Computed values

r²SCAN+U run on NiPdPt2O6 (nickel palladium platinum oxide) (#65) finished: energy above the hull (EAH) = 0.0 meV atom⁻¹, crystal density = 9.75 g/cm³, SOC-corrected formation energy = -0.850 eV per atom
r2SCAN run on Cu3PSe4 (#121) finished: energy above the hull (EAH) = 0.0 meV atom⁻¹, cohesive energy per atom = 3.35 eV per atom, crystal density = 5.46 g/cm³